| formula | symmetry | system | method | result |
|---|---|---|---|---|
| stishovite (SiO<sub>2</sub>) | - | +4.5% uniaxial strain along [110] | BKS (force field) | strain energy 25.99 meV/atom; uniaxial stress (+ tensile, − compressive) 22.68 GPa |
| wurtzite GaAs | P63mc | +3% biaxial strain in the (0001) plane, other dimensions held | GFN1-xTB (tight binding) | strain energy 17.13 meV/atom; mean in-plane stress (negative in compression) 3.534 GPa |